the reaction MoO2Br2* + Si* → MoO2Br* + SiBr* on Si-terminated Mo3Si(110) precovered with 11.8 O per nm² (1.35 nm² of surface per periodic cell) was studied in optB88-vdW//rev-vdW-DF2 (remark: the same calculation in rev-vdW-DF2 missed its lab check on clean surfaces' barriers; the surface itself rearranges; the layer rearranges into a higher form than its reference, and a lower one may exist; the layer has a lower arrangement that the search missed; the barrier may be too low, as DFT didn't follow the whole path; DFT didn't follow the whole path), where its Ea relative to separately adsorbed reactants equals 1.70 eV.